First-principles data

Crystal & Space group & Functional & Volume [A^3/atom] \\
\hline
Fr2AgAsCl6 & Fm-3m & r2SCAN+rVV10 & 28.2 \\